crystal; symmetry; system; measured; functional; remark; result
ZrTaSi; No. 139; (001) facet, 14.6 Å thick film; -; GAM; doubtful: it includes the strain energy of another functional's geometry; E_surf 1.9 J/m²
SnGe2Si2; P-1; Pb substituting for Sn, 1 in 6; -; revPBE0; doubtful; "computed maximum bandgap in the neighbourhood of the Fermi energy 1.349 eV; computed gap between the highest occupied and lowest unoccupied levels 1.349 eV"
2H-TaS2; No. 194; bismuth substituting for tantalum (Bi_Ta), 12.5% Bi-doped; -; r²SCAN; doubtful: the cells may differ in a second way, such as a distortion that only some of them made, so their differences needn't come from the stated change; density of states N(E) averaged over approximately E_F ± 0.4 eV 0.450 states/eV per atom
beta-SO3; P21/c; Pt substituting for S, 12.5% Pt; -; vdW-DF-cx; doubtful; computed maximum bandgap in the neighbourhood of the Fermi energy 1.778 eV
In3PAs2; Pm; -; -; PET-OMat-S (machine-learned potential); -; volume per atom 29 A^3/atom
Nb2FeRh9; No. 123; platinum substituting for iron (Pt_Fe), site fraction 1/4; -; GGA-PBEsol; -; "lattice parameter a 3.823 angstrom; cell length c 11.45 angstrom; average bond length at the dopant site (12 nearest neighbors) 2.702 angstrom; relative change in mean atomic volume 0.475 %"
SiO2; P212121; -; SiO2 (amorphous, fused silica): band gap 9.0 eV (298 K); DD-PBE0; -; "computed maximum bandgap in the neighbourhood of the Fermi energy 10.41 eV; computed gap between the highest occupied and lowest unoccupied levels 10.41 eV"
Ba4Mg4Bi2SbAsH4; Pm; -; -; DFT-LDA; -; hole effective mass (harmonic mean over directions) 0.338 m_e
CrCo3; -; (0001) surface slab, t ≈ 8 Å, outermost Co atoms replaced with Ir; -; PBEsol+DMFT; -; "highest long-lived on-site d-electron moment in the paramagnetic (PM) phase 0.529 Bohr magnetons; maximum short-time (τ = 0) d-shell moment 2.115 Bohr magnetons; mass enhancement factor 1.423"
MgSc3In2; -; (10-10) surface slab, around 9 Å thick, {211} surface in the parent cubic setting, substitutional Al on the outermost In sites; -; GGA-PBEsol; -; E_vac − E_F 3.7 eV
Ca2Pd3Zn; No. 166; neutral antisite palladium on the zinc sublattice (Pd_Zn), 24-atom simulation cell; -; rMS-RPBEl; -; density of states N(E) averaged over approximately E_F ± 0.4 eV 0.371 states/eV per atom
Pb4SSe3; Pmm2; -; -; DFT-LDA; doubtful: it includes the strain energy of another functional's geometry; ΔH_f -0.5 eV atom⁻¹
Ca2SnS4; No. 55; neutral hydrogen in an interstitial position (H_i), 28 atoms per supercell, pure elements as reference; -; GGA-PBEsol; -; formation energy E_f 0.5 eV
Al4Zr2C5; R-3m; Fe substituting for Al (site 2 of 2), 1 in 12; -; HSE; -; substitution energy E_sub 2.9 eV
HgSbAs; No. 156; (11-20) facet, 9.9 Å thick film; -; HSE; doubtful: it includes the strain energy of another functional's geometry; E_surf 0.1 J/m²
MgIr2Zn6; -; (11-20) surface slab, approximately 7 Å in thickness, {10-10}-oriented in the parent hexagonal frame, silver in place of the outermost zinc; -; HISS+SOC; -; density of states N(E) averaged over approximately E_F ± 0.2 eV 0.356 states/eV per atom